Q: What does PBEsol give for InHfS2 (space group R-3m, #166)?
A: The density is 6.71 g/cm³ and the states at Fermi level is 0.45 per eV per atom.

Task: estimate the r2SCAN result for HfAu3 (space group Pmmn, #59).
Answer: density 17.84 g/cm³, energy above competing phases -13 meV/atom, cohesive energy 4.66 eV/atom and states at Fermi level 0.40 per eV per atom

Task: estimate the r²SCAN+rVV10 result for Ca2Ir (space group I4/mcm, #140).
Answer: density 6.08 g/cm³, energy above competing phases 55 meV/atom, cohesive energy 4.29 eV/atom and states at Fermi level 0.53 per eV per atom

Task: estimate the r²SCAN+rVV10 result for ZnSnSe2 (space group R3m).
Answer: density 5.42 g/cm³, energy above competing phases 104 meV/atom and cohesive energy 3.19 eV/atom

Task: estimate the r2SCAN result for AlWO3F3 (space group R3).
Answer: density 5.21 g/cm³ and cohesive energy 5.87 eV/atom

Task: estimate the r2SCAN result for Rb2PtC2 (space group P-3m1).
Answer: density 4.93 g/cm³, energy above competing phases -49 meV/atom and cohesive energy 4.64 eV/atom

Task: estimate the r²SCAN+rVV10 result for Mg2MoTe2Cl4 (space group P3m1, #156).
Answer: density 4.24 g/cm³, energy above competing phases 9 meV/atom and cohesive energy 3.79 eV/atom

Task: estimate the r²SCAN+rVV10 result for La2AlCl (space group R-3m, #166).
Answer: density 4.88 g/cm³, energy above competing phases 152 meV/atom, cohesive energy 4.46 eV/atom and states at Fermi level 0.82 per eV per atom

Task: estimate the r2SCAN result for HfNbMo4 (space group P4/mmm, #123).
Answer: density 10.79 g/cm³, energy above competing phases 29 meV/atom, cohesive energy 6.00 eV/atom and states at Fermi level 0.52 per eV per atom

Q: What does r2SCAN give for Na32O15 (space group Im-3m)?
A: The density is 2.38 g/cm³, the energy above competing phases is 25 meV/atom and the cohesive energy is 2.91 eV/atom.

Q: What does r2SCAN give for AuCd3 (space group Pm-3m, #221)?
A: The density is 11.24 g/cm³, the energy above competing phases is 62 meV/atom, the cohesive energy is 1.76 eV/atom and the states at Fermi level is 0.29 per eV per atom.
In the lab, AuCd3 (Cu3P type, P63cm) shows a density of 10.88 g/cm³ (X-ray density, X-ray diffraction).

Q: What does r2SCAN give for RaPdH2 (space group P3121)?
A: The density is 7.88 g/cm³ and the cohesive energy is 3.08 eV/atom.

Task: estimate the r2SCAN result for KSnH3 (space group R3m).
Answer: density 2.57 g/cm³ and cohesive energy 2.27 eV/atom

Task: estimate the r2SCAN result for Li2NbS3 (space group P-1).
Answer: density 3.33 g/cm³, energy above competing phases 44 meV/atom and cohesive energy 4.44 eV/atom

Q: What does r2SCAN give for LiCuGa (space group P63/mmc, #194)?
A: The density is 5.74 g/cm³, the energy above competing phases is 37 meV/atom, the cohesive energy is 3.00 eV/atom and the states at Fermi level is 0.26 per eV per atom.

Task: estimate the r²SCAN+rVV10 result for KPb2SbTe4 (space group R3m, #160).
Answer: density 6.45 g/cm³, energy above competing phases 4 meV/atom and cohesive energy 3.04 eV/atom

Q: What does r²SCAN+rVV10 give for chromium(VI) oxide (space group P3121, #152)?
A: The density is 3.03 g/cm³, the energy above competing phases is 41 meV/atom and the cohesive energy is 4.73 eV/atom.
When CrO3 (Ama2) is measured, the cohesive energy is 1733.6 kJ/mol, or 4.4919 eV per atom (298.15 K, atomisation enthalpy at 298 K). When CrO3 (orthorhombic, Ama2) is measured, the density is 2.81 g/cm³.

Task: estimate the r2SCAN result for Rb2AsP2 (space group Fmmm).
Answer: density 3.07 g/cm³, energy above competing phases 14 meV/atom and cohesive energy 2.78 eV/atom

Q: What does optB86b-vdW give for yttrium diselenide (space group P4/nmm, #129)?
A: The density is 6.04 g/cm³ and the states at Fermi level is 0.15 per eV per atom.

Q: What does r2SCAN give for lanthanum ditelluride (space group P21/c, #14)?
A: The density is 6.69 g/cm³, the energy above competing phases is -21 meV/atom, the cohesive energy is 4.45 eV/atom and the states at Fermi level is 0.05 per eV per atom.
As measured, LaTe2 (Fe2As structure, P4/nmm) has a density of 6.82 g/cm³.

Task: estimate the r2SCAN result for MgAg2Sb (space group Cmcm).
Answer: density 7.27 g/cm³, cohesive energy 2.67 eV/atom and states at Fermi level 0.286 per eV per atom

Task: estimate the r2SCAN result for Ca3Ga5 (space group Cmcm, #63).
Answer: density 4.40 g/cm³, energy above competing phases -4 meV/atom, cohesive energy 3.14 eV/atom and states at Fermi level 0.24 per eV per atom

Q: What does r2SCAN give for LuAl3(BO3)4 (space group R32, #155)?
A: The density is 4.58 g/cm³, the energy above competing phases is -18 meV/atom and the cohesive energy is 6.74 eV/atom.

Q: What does r2SCAN give for Sr5Ni2Se3 (space group Cmmm, #65)?
A: The density is 4.38 g/cm³, the energy above competing phases is 74 meV/atom and the cohesive energy is 3.95 eV/atom.